Computed values

PBEsol on HSE06 geometries run on InGaZnO4 in P2/m, complex formed by a lithium-for-zinc substitution and a tin-for-gallium substitution, Ga and Zn ordered in rows, charge +1, spin 1/2, about C1 symmetry, nucleus: Zn with 4 O at 1.92 to 1.97 Å, 2.57 Å from the atom with the most spin (remark: the isotropic part lacks core polarization) finished: isotropic ⁶⁷Zn hyperfine coupling a = -9.29 MHz, axial ⁶⁷Zn hyperfine coupling b (A∥ = a + 2b) = 2.96 MHz
DD-PBE0 on HSE06 geometries run on wurtzite ZnO, technetium-for-zinc substitution, charge +1, spin 2, about Cs symmetry, nucleus: Zn with 4 O at 1.95 to 2.01 Å, 3.06 Å from the atom with the most spin (remark: the isotropic part lacks core polarization) finished: isotropic ⁶⁷Zn hyperfine coupling a = 3.48 MHz, axial ⁶⁷Zn hyperfine coupling b (A∥ = a + 2b) = 0.14 MHz
PBEsol on HSE06 geometries run on alpha-Al2O3 in R-3c, complex formed by a lanthanum-for-aluminum substitution and a zinc-for-aluminum substitution, charge 0, spin 1/2, about C1 symmetry, nucleus: Zn with 4 O at 1.88 to 2.06 Å, part of the defect, 2.43 Å from the atom with the most spin (remark: the isotropic part lacks core polarization) finished: isotropic ⁶⁷Zn hyperfine coupling a = -6.54 MHz, axial ⁶⁷Zn hyperfine coupling b (A∥ = a + 2b) = -1.69 MHz
DD-PBE0 on HSE06 geometries run on wurtzite AlN in P6_3mc, complex formed by a zinc-for-aluminum substitution and the hydrogen interstitial, charge +1, spin 1/2, about Cs symmetry, nucleus: Zn with 1 H at 1.85 Å, 3 N at 1.89 to 2.04 Å and 2 Al at 2.62 to 2.63 Å, part of the defect, 2.04 Å from the atom with the most spin (remark: the isotropic part lacks core polarization) finished: isotropic ⁶⁷Zn hyperfine coupling a = -82.0 MHz, axial ⁶⁷Zn hyperfine coupling b (A∥ = a + 2b) = 9.39 MHz